[PET-MAD, by classical dynamics] Ni4Ta5P4 (space group I4/m), element: Ni, temperature: 1600, vacancies: 2 (remark: an upper limit): log10 of the Ni tracer diffusion coefficient (or its upper bound) at 1600 K with 2% Ni vacancies, from MD with a universal interatomic potential = -8.07 cm²/s